{"formula": "Ti2NbAl9", "sg": "Immm", "case": "neutral Ti vacancy, 36-atom cell, from the pure elements", "xc": "PET-OMAD-S (machine-learned potential)", "formation energy [eV]": 2.4}
{"formula": "CaY4Pt5", "sg": "P4/mmm", "case": "(101) surface, 13.5 Å film", "xc": "PBEsol", "work function [eV]": 3.7}
{"formula": "monoclinic CaYAgS3(001) slab", "sg": "P21/m, monoclinic", "case": "thickness t = 8.8 Å", "xc": "PBEsol", "ionization potential [eV]": 5.1}
{"formula": "cubic Sc4Si3", "sg": "I-43d, cubic", "case": "substitutional carbon on the silicon site, site fraction 1/12", "xc": "TM", "electronic density of states near the Fermi level (within about 0.4 eV) [states/eV per atom]": 0.477}
{"formula": "orthorhombic Fe12B5Si", "sg": "Immm, orthorhombic", "case": "neutral boron-on-iron antisite defect (3-fold site), 36-atom supercell", "xc": "r²SCAN", "electronic density of states near the Fermi level (within about 0.4 eV) [states/eV per atom]": 0.544, "spin polarization around the Fermi energy [%]": -32.53, "M_tot per cell [μB]": 52.05, "maximum site-projected spin moment [μB]": 2.729}
{"formula": "Mn2CoGa", "sg": "F-43m", "case": "Li substituting for Ga, 1 in 8", "xc": "PBEsol+DMFT", "maximum long-time d-shell magnetic moment in the paramagnetic phase [μB]": 3.462, "largest instantaneous d-shell magnetic moment [μB]": 3.642}
{"formula": "orthorhombic Ta2WVS8", "sg": "Pmm2, orthorhombic", "case": "substitutional chlorine on the sulfur site (next to 1 Ta and 2 V), site fraction 1/16", "xc": "rVV10", "electronic density of states near the Fermi level (within about 0.4 eV) [states/eV per atom]": 0.521, "M_tot per cell [μB]": 0.000, "maximum site-projected spin moment [μB]": 0.000}
{"formula": "orthorhombic LiH2AsOF6", "sg": "Imma, orthorhombic", "case": "substitutional magnesium on the lithium site, site fraction 1/4", "xc": "r2SCAN+rVV10", "computed widest DOS gap near the Fermi level EF [eV]": 3.624, "computed gap between the highest occupied and lowest unoccupied levels [eV]": 0.753}
{"formula": "monoclinic Ti5NbCo6", "sg": "C2/m, monoclinic", "xc": "HSE06", "electronic density of states near the Fermi level (within about 0.4 eV) [states/eV per atom]": 0.464}
{"formula": "hexagonal Ca2Zn3Al", "sg": "P63/mmc, hexagonal", "xc": "PET-MAD-S 1.6 (machine-learned potential)", "formation energy per atom [eV/atom]": -0.3}
{"formula": "Ta2O5", "sg": "Cmmm", "xc": "HSE06", "computed widest DOS gap near the Fermi level EF [eV]": 3.590, "computed gap between the highest occupied and lowest unoccupied levels [eV]": 3.590, "experimental value": "Ta2O5 (phase not stated): band gap 3.9 eV"}
{"formula": "monoclinic copper germanate (CuGeO3)", "sg": "C2/m, monoclinic", "case": "freestanding sheet, layer count 1", "xc": "rVV10", "remark": "not the ground state", "ionization potential [eV]": 6.6}
{"formula": "monoclinic La4N2O3(010) slab", "sg": "C2/m, monoclinic", "case": "thickness t = 5.5 Å", "xc": "EV93", "ionization potential [eV]": 2.5}
{"formula": "Cu2GeSe3", "sg": "P31m", "case": "Si substituting for Ge, 1 in 6", "xc": "PET-MAD-S 1.6 (machine-learned potential)", "substitution energy E_sub [eV]": -0.3}
{"formula": "Ti4MoN4", "sg": "I4/m", "case": "(001) surface, 8.4 Å film", "xc": "r²SCAN", "electronic density of states near the Fermi level (within about 0.2 eV) [states/eV per atom]": 0.458}
{"formula": "L12 MnPt3", "sg": "Pm-3m, cubic", "xc": "r²SCAN", "electronic density of states near the Fermi level (within about 0.4 eV) [states/eV per atom]": 0.684, "spin polarization around the Fermi energy [%]": 16.21, "maximum site-projected spin moment [μB]": 4.044, "experimental value": "ordered moment 3.64 μB (Cu3Au type, for Mn)"}